DFT results

compound	space group	case	method	surface energy [J/m2]
Sc2PN	P63/mmc	(20-21) face	r2SCAN meta-GGA	1.32